DFT results

formula, space group, case, method, As Bader charge q (ground state) [e], Bader charge difference Δq of As (defective minus pristine crystal) [e]
zinc-blende GaAs, F-43m, "B on Ga's site next to Sn on Ga's site, charge +1, atom: As with 1 B at 2.17 Å, 2 Ga at 2.51 Å and 1 Sn at 2.63 Å, 2.2 Å from the defect", DFT-r2SCAN, -0.53, 0.14